tetragonal ScZrP2 (No. 141) by DFT (r2SCAN) => shear modulus 80 GPa, Young's modulus 198 GPa
orthorhombic CaY2HfSe6 (No. 43) by r2SCAN+rVV10 => shear modulus 30 GPa, Young's modulus 73 GPa
monoclinic Ni2Pt (No. 10) by DFT (r2SCAN) => shear modulus 95 GPa, Young's modulus 249 GPa
monoclinic LaThSiO4N (No. 14) by DFT (r2SCAN) => shear modulus 49 GPa, Young's modulus 132 GPa
trigonal Ba2SrBeO4 (No. 165) by r2SCAN+rVV10 => shear modulus 38 GPa, Young's modulus 98 GPa
triclinic K2CaSi4O10 (No. 2) by r2SCAN+rVV10 => shear modulus 24 GPa, Young's modulus 61 GPa
orthorhombic TiGe2O6 (No. 60) by DFT (r2SCAN) => shear modulus 128 GPa, Young's modulus 329 GPa
monoclinic Bi3NbMoO8Cl4 (No. 11) by r2SCAN+rVV10 => shear modulus 32 GPa, Young's modulus 79 GPa
rhombohedral NaLiSiB3 (No. 166) by DFT (r2SCAN) => shear modulus 39 GPa, Young's modulus 95 GPa
Hf8InSi8Sb4Te4 (Cmmm) by r2SCAN+rVV10 => shear modulus 43 GPa, Young's modulus 105 GPa
trigonal AlSiNTe2 (No. 156) by r2SCAN+rVV10 => shear modulus 20 GPa, Young's modulus 49 GPa
trigonal Ni2SbTe (No. 164) by DFT (r2SCAN) => shear modulus 48 GPa, Young's modulus 125 GPa